According to r2SCAN+U, orthorhombic Mo₂LuO₆ in Pna2₁, orthorhombic has a bulk modulus K of 187 GPa.

At the hybrid DFT (HSE06) level, YCuZn2Te4 in R3m shows a minimum direct CB1–CB2 splitting near the CBM (HSE06, up to 5 eV) of 1.61 eV and a HSE06-calculated limited DOS effective mass of electrons of 1.37 m_e.

At the DFT (r2SCAN) level, monoclinic MoPd₂O₄ in C2/c, monoclinic (spin-orbit: if heavy) shows a line resistivity at 8 nm linewidth and 300 K (square cross-section, r2SCAN with any spin-orbit coupling correction) of 20.3 μΩ·cm.

At the DFT (LDA) level, Ti2Nb2W2Zn in I4mm shows a rigidity modulus of 77 GPa and an elastic modulus of 203 GPa.